DFT results

[r²SCAN] ordered HfS0.75SeTe0.25 in P3m1, #156, substitutional Zr on the Hf site (Zr_Hf) (site 2 of 4), 25% Zr doping: DOS near EF (about ±0.4 eV) = 0.186 states/eV per atom
[HSE] Hf5W in Cmmm, #65: DOS near EF (about ±0.4 eV) = 0.755 states/eV per atom
[DFT-LDA] CoPt4Ni3Si8 in Pm, #6, neutral antisite Co on the Pt sublattice (Co_Pt) (site 4 of 4), 32 atoms/cell: DOS near EF (about ±0.4 eV) = 0.278 states/eV per atom
[rVV10] A15 Nb3Pb in Pm-3n, #223: DOS near EF (about ±0.4 eV) = 1.216 states/eV per atom
[GGA-PBEsol] La6PtSe3S2 in P-1: DOS near EF (about ±0.4 eV) = 0.601 states/eV per atom
[DFT-LDA] CaY6Se8 in Fm-3m, S substituting for Se (5-fold site), 6.25% S (remark: doubtful): DOS near EF (about ±0.4 eV) = 0.336 states/eV per atom
[r²SCAN] VW4Ge2Si8 in Fmm2, neutral V-on-Ge antisite, 45-atom cell: DOS near EF (about ±0.4 eV) = 0.227 states/eV per atom
[HSEsol] BaSc4Al5 in P4/mmm, Sn substituting for Al (site 3 of 3), 1 in 20: DOS near EF (about ±0.4 eV) = 0.466 states/eV per atom
[HSE] NiCo2Te4 in I4_1/amd, #141, neutral Ni self-interstitial (Ni_i), 28 atoms/cell: DOS near EF (about ±0.4 eV) = 0.284 states/eV per atom
[optB86b-vdW] Ru2Al3 in I4/mmm, #139: DOS near EF (about ±0.4 eV) = 0.331 states/eV per atom
[HSE] PtPdAgGa in P4mm, Zn substituting for Pt, 10% Zn: DOS near EF (about ±0.4 eV) = 0.250 states/eV per atom
[GGA-PBEsol] ScTiCo4Ga6 in Amm2 (remark: doubtful: the average over energy may be far from the value at the Fermi level itself, and can even change the other way): DOS near EF (about ±0.4 eV) = 0.650 states/eV per atom
[GGA-PBEsol] Y2HfN3 in I4/mmm, #139, substitutional La on the Y site (La_Y), sublattice concentration 1/10: DOS near EF (about ±0.4 eV) = 0.186 states/eV per atom
[GGA-PBEsol] NiAs-type CoSb in P63/mmc, (11-20) surface, 9.6 Å film: DOS near EF (about ±0.4 eV) = 1.113 states/eV per atom
[HSE] D022 VPt3: DOS near EF (about ±0.4 eV) = 0.595 states/eV per atom, spin polarization near EF = 41.79 %, largest local magnetic moment (spin contribution) = 1.905 Bohr magnetons; vs measured: VPt3 (phase not stated): ordered moment 1 μB (for V, 1.7 K, atomically ordered)
[GGA-PBEsol] inverse Heusler Mn2CoSi in F-43m, #216: DOS near EF (about ±0.4 eV) = 0.719 states/eV per atom, spin polarization near EF = 69.71 %, largest local magnetic moment (spin contribution) = 2.495 Bohr magnetons
[AM05] V4ZnC2S in P-6m2, neutral Zn vacancy, 32-atom cell: DOS near EF (about ±0.4 eV) = 0.677 states/eV per atom
[BEEF-vdW] La6AgAu3 in Amm2: DOS near EF (about ±0.4 eV) = 1.261 states/eV per atom, formation energy referenced to the I4/mmm phases of La3Au2 and La3Ag2 = -0.520 meV atom⁻¹
[HSE] GdCuAl4Ge2 in C2/m, #12: DOS near EF (about ±0.4 eV) = 0.148 states/eV per atom, spin polarization near EF = 10.74 %, largest local magnetic moment (spin contribution) = 7.100 Bohr magnetons
[SCAN] Pd5Sn7 in I4mm, #107, neutral interstitial O (O_i), 36 atoms/cell: DOS near EF (about ±0.4 eV) = 0.329 states/eV per atom
[HSE] Nb5Te4 in I4/m, #87, substitutional Ga on the Nb site (Ga_Nb) (12-fold site), sublattice concentration 1/25: DOS near EF (about ±0.4 eV) = 0.255 states/eV per atom
[GGA-PBEsol] MnGaGe in P4/nmm: DOS near EF (about ±0.4 eV) = 0.589 states/eV per atom, spin polarization near EF = -41.73 %, isotropic shear modulus μ (Hill approximation) = 61.83 GPa, E_VRH = 160.2 GPa, C11 = 176.4 GPa, C12 = 128.3 GPa
[r²SCAN] Zr3AlN in Cmcm, Hf substituting for Zr (14-fold site), 5.56% Hf: DOS near EF (about ±0.4 eV) = 0.542 states/eV per atom
[r²SCAN] Ta2WTiC4 in Cmmm, #65, neutral C vacancy (V_C) (next to 2 Ta, 2 Ti and 2 W), 32 atoms/cell: DOS near EF (about ±0.4 eV) = 0.315 states/eV per atom